Calculated properties

fragmentation of surface-bound CH<sub>2</sub>NC into surface-bound CH<sub>2</sub> and CN on the (001) face of beta-Mo<sub>2</sub>N terminated by molybdenum and nitrogen by r2SCAN+rVV10//rev-vdW-DF2 (remark: the same calculation in rev-vdW-DF2 missed its lab check; the program warned about an electronic state) → activation barrier from the adsorbed reactant 1.23 eV
bare (100) face of W, one impact of a neutral 15 eV He atom, incident along the normal, on a line that passes 1.87 Å from W at the top and 1.94 Å from W at the top, slab at 0 K, at the moment of the greatest force on the projectile by DFT (r2SCAN) (remark: not checked against measurements; one trajectory, not a mean) → potential energy (relative to the slab at rest and the projectile far away) 14.26 eV